Simulation summary

trigonal CsKCd$_2$Sb$_2$ in P$\bar{3}$m1, no. 164, In$_{Cd}$ center, 1 of 8 replaced by DFT (PBEsol) (remark: doubtful: the moment doesn't fit the electron count, so bands are partly filled on this k-mesh) → total spin moment per cell 0.556 Bohr magnetons, largest local spin magnetic moment μ$_{spin}$ 0.095 Bohr magnetons
tetragonal La$_3$CoBi in I4/mcm, no. 140, (100)-oriented surface, thickness t = 3.7 Å by HSE06 hybrid DFT (remark: doubtful: it includes the strain energy of another functional's geometry) → E$_{surf}$ 0.85 J m⁻²